{"formula": "cubic aluminum phosphide", "xc": "LC-ωPBE", "computed electronic band gap [eV]": 6.76, "experiment": "band gap = 2.5 eV (0 K)"}
{"formula": "Ga3AlO6", "sg": "R-3", "xc": "r²SCAN+D3(BJ)", "volume per atom [Å³ per atom]": 9.5}